r²SCAN+U predicts that monoclinic VZrO$_{4}$ (space group C2/m, No. 12) (at 600 K) has a lattice component of thermal conductivity (κ$_{l}$) of 3.1 W m-1 K-1, an isotopically pure lattice thermal conductivity of 3.2 W m-1 K-1, a κ$_{L}$ at 100 nm grain size of 2.7 W m-1 K-1, a lattice heat diffusivity of 1.1 mm²/s, an isochoric volumetric heat capacity of 2.89 MJ/(m³ K) and a heat-capacity-weighted anharmonic linewidth-to-frequency ratio in percent of 6.3.
r2SCAN meta-GGA predicts that rhombohedral La$_{4}$Ge$_{3}$S$_{12}$ (space group R3c, No. 161) (at 300 K) has a lattice component of thermal conductivity (κ$_{l}$) of 0.56 W m-1 K-1, an isotopically pure lattice thermal conductivity of 0.56 W m-1 K-1, a κ$_{L}$ at 100 nm grain size of 0.51 W m-1 K-1, a lattice heat diffusivity of 0.35 mm²/s, an isochoric volumetric heat capacity of 1.58 MJ/(m³ K) and a heat-capacity-weighted anharmonic linewidth-to-frequency ratio in percent of 3.6.
r²SCAN+U+rVV10 predicts that CdI2-type TiCl2 (space group P-3m1) (at 300 K) has a lattice thermal conductivity along the a axis of 11 W m-1 K-1, a κ$_{ph}$ ∥ b of 11 W m-1 K-1 and a κ$_{L}$ along c of 1.4 W m-1 K-1.
r2SCAN meta-GGA predicts that orthorhombic SnPtSe (space group Pca2$_{1}$, No. 29) (at 300 K) has a lattice thermal conductivity along the a axis of 9.8 W m-1 K-1, a κ$_{ph}$ ∥ b of 8.5 W m-1 K-1 and a κ$_{L}$ along c of 11 W m-1 K-1.
r2SCAN meta-GGA gives orthorhombic CuYPbS$_{3}$ (space group Pnma, No. 62) (at 300 K) a lattice thermal conductivity along the a axis of 0.72 W m-1 K-1, a κ$_{ph}$ ∥ b of 1.0 W m-1 K-1 and a κ$_{L}$ along c of 0.36 W m-1 K-1.
r²SCAN+rVV10 predicts that tetragonal In$_{4}$GeSb$_{2}$Te (space group I$\bar{4}$2m, No. 121) (at 300 K) has a lattice thermal conductivity along the a axis of 6.3 W m-1 K-1, a κ$_{ph}$ ∥ b of 6.3 W m-1 K-1 and a κ$_{L}$ along c of 5.6 W m-1 K-1.
r2SCAN meta-GGA gives rhombohedral InAsO$_{3}$ (space group R3m, No. 160) (at 600 K) a lattice thermal conductivity along the a axis of 3.3 W m-1 K-1, a κ$_{ph}$ ∥ b of 3.3 W m-1 K-1 and a κ$_{L}$ along c of 2.8 W m-1 K-1.
r2SCAN meta-GGA predicts that monoclinic Y$_{4}$CaS$_{7}$ (space group Cm, No. 8) (at 300 K) has a lattice thermal conductivity along the a axis of 1.5 W m-1 K-1, a κ$_{ph}$ ∥ b of 1.9 W m-1 K-1 and a κ$_{L}$ along c of 1.2 W m-1 K-1.